DFT results

trigonal BaTiP₂S₈ (P3̄); GGA-PBEsol; m_e*: 1.42 m₀
ZrTi2PtO (I4/mcm); LDA (remark: doubtful: it includes the strain energy of another functional's geometry); enthalpy of formation: -1.7 eV/atom
γ-caesium lead iodide, -2.4% uniaxial strain along [100]; r²SCAN; strain energy per atom: 0.847 meV/atom; stress along the uniaxial loading direction (positive for tension): -0.251 GPa
orthorhombic Zn₃TeS₂ (I2₁2₁2₁), +3% biaxial strain in the (001) plane, other dimensions held; HSE; calculated E_gap: 1.7 eV
rhombohedral WAu₄ (R3̄m); r2SCAN-L; enthalpy of formation: 0.2 eV/atom
Ba3PtAu2As3 (R32); PET-OMat-S (machine-learned potential); enthalpy of formation: -0.9 eV/atom
TaNbRu2 (Imma); PET-OMAD-S (machine-learned potential); enthalpy of formation: -0.3 eV/atom
BaBi2O6 (P-31m); GGA-PBEsol; elastic modulus C44: 29.69 GPa; frequency of the highest optical mode at Γ in the computed cell: 553.7 1/cm; polycrystalline Poisson's ratio ν (Hill average): 0.320; polycrystalline longitudinal sound velocity: 4.089 km s⁻¹; speed of sound (shear waves, polycrystal): 2.105 km s⁻¹; Debye temperature (elastic): 271.2 K